Computed values

crystal; symmetry; system; functional; result
hcp Hf; -; -; DFT-r2SCAN; "temperature coefficient of resistance (TCR) at room temperature 0.35 % per K; 77 K resistivity 5.7 micro-ohm cm; electrical resistivity ρ at room temperature of a 8 nm wire oriented along the most favourable of the three axes 44 micro-ohm cm; current-weighted MFP at room temperature 5.3 nm; Drude relaxation time at room temperature 9.4 fs; electronic thermal conductivity LσT at room temperature (Wiedemann–Franz) 26 W m⁻¹ K⁻¹"
triclinic Bi2B8O15; P-1, #2; mobile holes (h⁺); HSE06 + spin-orbit coupling; "Seebeck coefficient (1e+18 cm⁻³ doping, 900 K) 658 uV/K; Seebeck coefficient (1e+19 cm⁻³ doping, 900 K) 460 uV/K; Seebeck coefficient (1e+20 cm⁻³ doping, 900 K) 264 uV/K; Seebeck coefficient (1e+21 cm⁻³ doping, 900 K) 97 uV/K"
uklonskovite (NaMg(SO4)F·2H2O); -; -; DFT-r2SCAN; "per-axis rms displacement of Na atoms from equilibrium at 0 K 0.073 Å; per-axis rms displacement of Mg atoms from equilibrium at 0 K 0.053 Å; per-axis rms displacement of H atoms from equilibrium at 0 K 0.138 Å; per-axis rms displacement of S atoms from equilibrium at 0 K 0.045 Å; per-axis rms displacement of O atoms from equilibrium at 0 K 0.067 Å; per-axis rms displacement of F atoms from equilibrium at 0 K 0.063 Å"
tetragonal NiRhTeO6; P4_2nm, #102; T = 300 K; r2SCAN+U; "lattice thermal conductivity along the a axis within a single 100 nm grain 14 W m⁻¹ K⁻¹; single-grain lattice thermal conductivity κ_l (b axis, 100 nm grain) 14 W m⁻¹ K⁻¹; intragrain lattice thermal conductivity along c for a grain size of 100 nm 17 W m⁻¹ K⁻¹"